Computed values

When MnFe3PdPt5 (Pmm2) (in the unit cell of MnFe3PdNi5) is calculated with DFT-PBEsol (remark: doubtful), the density of states within about 0.2 eV of the Fermi level is 0.911 states/eV per atom, the spin polarisation near the Fermi level is 3.52 %, the shear modulus (Hill average) is 217.0 GPa, the Young's modulus (Hill average) is 574.8 GPa, the largest spin moment on one atom is 2.209 μB and the Poisson's ratio (Hill average) is 0.324.

When CrRu3 (Pm-3m) (+1.6% uniaxial strain along [001]) is calculated with DFT (r2SCAN), the volume is 13.2 Å³/atom.

We ran DFT-PBEsol on ordered Hf0.5Zr0.25Ti0.25O2 (Pm) and found that its calculated smallest direct gap is 3.621 eV.

When Fe4Pd4Ni5 (I4/m) is calculated with PBEsol+DMFT, the largest lasting moment of a d shell in the paramagnet is 2.694 μB and the largest instantaneous moment of a d shell is 2.866 μB.

When ordered Ge0.4Si0.6 (Imma) (biaxially strained by +1% in the (010) plane) is calculated with hybrid DFT (HSE06), the calculated band gap is 0.99 eV.

We ran DFT-PBEsol on Hf3Ni3Ge2Si (P-62m) (biaxially strained by +3.6% in the (10-10) plane) and found that its density of states within about 0.2 eV of the Fermi level is 0.504 states/eV per atom, its energy relative to the unstrained cell is 29.27 meV/atom and its mean in-plane stress, positive in tension is 8.608 GPa.

We ran DFT-PBEsol on Na2TeF6 (P-31m) (P-31m ordering, 33% unlike pairs) and found that its electron effective mass is 3.38 m_e.

When Al6N5As (R3) is calculated with DFT-PBEsol, the calculated band gap is 2.05 eV.

When Ta4VW (Pmmm) is calculated with hybrid DFT (HSE06) (remark: doubtful: it includes the strain energy of another functional's geometry), the formation energy is -0.02 eV/atom.

When TaRuFeIn (F-43m) (in the unit cell of TaRuFeAl) is calculated with DFT (r2SCAN) (remark: doubtful: the gap is so narrow that the bands may be crossed or inverted), the calculated band gap is 0.04 eV.

When HfTi4MoSi4 (P4/m) is calculated with DFT (LDA), the density of states within about 0.2 eV of the Fermi level is 0.482 states/eV per atom.

We ran DFT-PBEsol on B4NAsSb2 (P3m1) and found that its volume is 14.0 Å³/atom.